* SiP, ultrathin sheet, isotropic in-plane strain of +1%: HSE06@PBE calculated minimum vertical band gap 2.493 eV
* monoclinic In<sub>3</sub>Ga<sub>2</sub>AlN<sub>6</sub> (#8): GLLB-SC calculated minimum vertical band gap 1.386 eV